Calculated properties

1. θ-aluminium oxide, Al-site vacancy next to H in an interstitial position, charge 0, C1 symmetry, atom: the defect's H, with 1 O as neighbours: DFT-r2SCAN H···O distance to the nearest acceptor that the O–H bond points toward 2.12 angstrom, oxygen–oxygen distance from the donor to the closest acceptor that its O–H bond points towards 2.93 angstrom, O–H···O bond angle for the closest acceptor that O–H points towards 140 degrees
2. alpha-quartz germanium oxide, N atom occupying an O lattice site next to H in an interstitial position, charge state 0, C1 symmetry: RPBE at r²SCAN's lattice d(H···O) from the defect H to the closest acceptor it faces 2.219 angstrom, N–H bond length at the defect 1.028 angstrom